Compound & Space group & Functional & Result \\
\hline
C$_{18}$H$_{24}$N$_2$O$_{10}$S$_2$ & No. 2 & r2SCAN+rVV10 & mean Bader charge (C) 0.18 e; mean Bader charge (H) 0.24 e; mean Bader charge (O) -1.34 e; mean Bader charge (N) -1.16 e; mean Bader charge (S) 3.41 e \\
Mg$_4$Bi$_2$O$_9$ & No. 165 & r2SCAN & mean Bader charge (Bi) 2.54 e; mean Bader charge (Mg) 1.76 e; mean Bader charge (O) -1.35 e \\
CrMoWTa & No. 216 & r2SCAN & mean Bader charge (Ta) 0.65 e; mean Bader charge (W) -0.38 e; mean Bader charge (Mo) -0.37 e; mean Bader charge (Cr) 0.11 e \\
SnAu$_3$Ag$_4$ & No. 71 & r2SCAN & mean Bader charge (Ag) 0.10 e; mean Bader charge (Au) -0.34 e; mean Bader charge (Sn) 0.60 e \\
catamarcaite (Cu$_6$GeWS$_8$) & - & r2SCAN & mean Bader charge (Cu) 0.54 e; mean Bader charge (Ge) 1.36 e; mean Bader charge (W) 1.55 e; mean Bader charge (S) -0.77 e \\
Al$_3$CuY$_8$ & No. 186 & r2SCAN & mean Bader charge (Y) 1.23 e; mean Bader charge (Cu) -2.64 e; mean Bader charge (Al) -2.40 e \\
Y$_2$O$_2$Te & No. 139 & r2SCAN & mean Bader charge (Y) 2.13 e; mean Bader charge (O) -1.43 e; mean Bader charge (Te) -1.40 e \\
NbAs & No. 62 & r2SCAN & mean Bader charge (Nb) 1.11 e; mean Bader charge (As) -1.11 e \\